Simulation summary

r²SCAN+rVV10//rev-vdW-DF2 predicts that the reaction RuCp2(g) + 5 N2H4(g) → Ru(s) + 10 HCN(g) + 10 H2(g) (remark: this method missed its lab check, putting depositions too far uphill) has a ΔG at 200 °C with each gas at 1 bar of -0.17 eV.